Simulation summary

Calculations on Fe_Ga accompanied by added H near the interface of an a-SiO2 layer on a-InGaZnO4 (model #2) (4.1 Å into the amorphous InGaZnO4 from interface 1) with r2SCAN meta-GGA (remark: one site in one model; includes a wider rearrangement of the stack; an unsure charge correction; not checked against measurements) yield a binding energy (positive if bound) relative to a free H atom (charge +2 before and after) of 4.46 eV and a binding energy (positive if bound) relative to a free H atom (charge +1 before and after) of 3.88 eV.
With HISS, we obtain for a Se vacancy with added H close to the interface between amorphous Al2O3 and the underlying monolayer WSe2 (1.6 Å into the monolayer WSe2 from interface 1) (remark: one site in one model; includes a wider rearrangement of the stack; not checked against measurements) a binding energy (positive if bound) relative to a free H atom (charge -1 before and after) of 2.62 eV, a binding energy (positive if bound) relative to a free H atom (charge -2 before and after) of 2.61 eV and a binding energy (positive if bound) relative to a free H atom (Fermi level at the CBM of monolayer WSe2) of 2.62 eV.